Calculated properties

Formula & Case & Method & Remark & Result \\
\hline
gaseous Hf(CH2tBu)Cl3 & name: trichloro(neopentyl)hafnium & binary-encounter-Bethe (BEB) theory on G0W0 levels//ωB97X-D3(BJ) & not checked against measurements & total electron-impact ionization cross section at 70 eV 28.8 Å²; total electron-impact ionization cross section at 100 eV 27.7 Å²; total electron-impact ionization cross section at 200 eV 21.6 Å²; total electron-impact ionization cross section at 500 eV 12.4 Å²; total electron-impact ionization cross section at 1000 eV 7.49 Å² \\
gaseous Co(CF3)(CO)3 & name: tricarbonyl(trifluoromethyl)cobalt & binary-encounter-Bethe (BEB) theory on Hartree-Fock orbitals with an ωB97M-V threshold & not checked against measurements; its ionization threshold is unsure; a ground state's spin is unsure & total electron-impact ionization cross section at 70 eV 13.5 Å²; total electron-impact ionization cross section at 100 eV 14.6 Å²; total electron-impact ionization cross section at 200 eV 13.5 Å²; total electron-impact ionization cross section at 500 eV 9.09 Å²; total electron-impact ionization cross section at 1000 eV 5.85 Å² \\
gaseous RhH2Cl & name: chlorodihydridorhodium & binary-encounter-Bethe (BEB) theory on G0W0 levels//ωB97X-D3(BJ) & not checked against measurements; a species has a lower, rearranged form & total electron-impact ionization cross section at 70 eV 10.9 Å²; total electron-impact ionization cross section at 100 eV 10.6 Å²; total electron-impact ionization cross section at 200 eV 8.48 Å²; total electron-impact ionization cross section at 500 eV 5.02 Å²; total electron-impact ionization cross section at 1000 eV 3.05 Å² \\
gaseous GaMe2(OtBu) & name: (tert-butoxo)dimethylgallium & binary-encounter-Bethe (BEB) theory on G0W0 levels//ωB97X-D3(BJ) & not checked against measurements & total electron-impact ionization cross section at 70 eV 23.0 Å²; total electron-impact ionization cross section at 100 eV 22.5 Å²; total electron-impact ionization cross section at 200 eV 18.2 Å²; total electron-impact ionization cross section at 500 eV 10.9 Å²; total electron-impact ionization cross section at 1000 eV 6.75 Å² \\
gaseous TeH & name: tellurium monohydride & binary-encounter-Bethe (BEB) theory on G0W0 levels//ωB97X-D3(BJ) & not checked against measurements & total electron-impact ionization cross section at 70 eV 6.01 Å²; total electron-impact ionization cross section at 100 eV 5.37 Å²; total electron-impact ionization cross section at 200 eV 3.78 Å²; total electron-impact ionization cross section at 500 eV 2.03 Å²; total electron-impact ionization cross section at 1000 eV 1.18 Å² \\
gaseous OsH4 & name: osmium tetrahydride & binary-encounter-Bethe (BEB) theory on G0W0 levels//ωB97X-D3(BJ) & not checked against measurements & total electron-impact ionization cross section at 70 eV 8.85 Å²; total electron-impact ionization cross section at 100 eV 8.42 Å²; total electron-impact ionization cross section at 200 eV 6.54 Å²; total electron-impact ionization cross section at 500 eV 3.80 Å²; total electron-impact ionization cross section at 1000 eV 2.29 Å² \\
gaseous ScH & name: scandium monohydride & binary-encounter-Bethe (BEB) theory on Hartree-Fock orbitals with an ωB97M-V threshold & not checked against measurements; its ionization threshold is unsure; a ground state's spin is unsure; spin-contaminated & total electron-impact ionization cross section at 70 eV 6.03 Å² \\
gaseous ZnMe(CH2Ph) & name: (benzyl)(methyl)zinc & binary-encounter-Bethe (BEB) theory on G0W0 levels//ωB97X-D3(BJ) & not checked against measurements & total electron-impact ionization cross section at 70 eV 23.4 Å²; total electron-impact ionization cross section at 100 eV 22.8 Å²; total electron-impact ionization cross section at 200 eV 18.4 Å²; total electron-impact ionization cross section at 500 eV 11.2 Å²; total electron-impact ionization cross section at 1000 eV 6.90 Å² \\
gaseous SiMe2I2 & name: diiododimethylsilane & binary-encounter-Bethe (BEB) theory on G0W0 levels//ωB97X-D3(BJ) & not checked against measurements & total electron-impact ionization cross section at 70 eV 20.5 Å²; total electron-impact ionization cross section at 100 eV 19.0 Å²; total electron-impact ionization cross section at 200 eV 14.0 Å²; total electron-impact ionization cross section at 500 eV 7.76 Å²; total electron-impact ionization cross section at 1000 eV 4.60 Å² \\
gaseous B(SH)3 & name: tris(sulfanyl)borane & binary-encounter-Bethe (BEB) theory on G0W0 levels//ωB97X-D3(BJ) & not checked against measurements & total electron-impact ionization cross section at 70 eV 14.3 Å²; total electron-impact ionization cross section at 100 eV 13.3 Å²; total electron-impact ionization cross section at 200 eV 9.95 Å²; total electron-impact ionization cross section at 500 eV 5.56 Å²; total electron-impact ionization cross section at 1000 eV 3.30 Å² \\
gaseous IrCl(PF3) & name: chloro(trifluorophosphine)iridium & binary-encounter-Bethe (BEB) theory on G0W0 levels//ωB97X-D3(BJ) & not checked against measurements & total electron-impact ionization cross section at 70 eV 15.4 Å²; total electron-impact ionization cross section at 100 eV 15.4 Å²; total electron-impact ionization cross section at 200 eV 12.9 Å²; total electron-impact ionization cross section at 500 eV 7.93 Å²; total electron-impact ionization cross section at 1000 eV 4.90 Å² \\
gaseous W(O)Et4 & name: tetraethyloxotungsten & binary-encounter-Bethe (BEB) theory on Hartree-Fock orbitals with an ωB97M-V threshold & not checked against measurements & total electron-impact ionization cross section at 70 eV 27.9 Å²; total electron-impact ionization cross section at 100 eV 27.3 Å²; total electron-impact ionization cross section at 200 eV 21.8 Å²; total electron-impact ionization cross section at 500 eV 12.9 Å²; total electron-impact ionization cross section at 1000 eV 7.81 Å² \\